| compound | symmetry | theory | remark | result |
|---|---|---|---|---|
| PtSi | P4/nmm | DFT-LDA | - | electronic density of states near the Fermi level (within about 0.2 eV) 0.129 states/eV per atom |
| NaTlS2 | P-6m2 | PET-OMAD-S (machine-learned potential) | - | volume 25.8 Å^3/atom |
| MgMnTeO6 | P312 | HSE06 hybrid DFT | not the ground state | magnetic moment 0.33 μB per atom |
| LaSCl | Pnma | evGW0@r2SCAN | - | computed minimum direct band gap 3.545 eV |